Simulation summary

When Zn3SSeTe [P3m1] is calculated with PBE (remark: without LO-TO splitting), the ω_max(Γ) is 295 1/cm.